| crystal | symmetry | case | theory | surface energy γ [J m-2] |
|---|---|---|---|---|
| Sc-Rh-Ga compound Sc₂RhGa₃ | P6₃/mmc | (101̄0) surface plane, film thickness 13.6 Å | r²SCAN+rVV10 | 1.54 |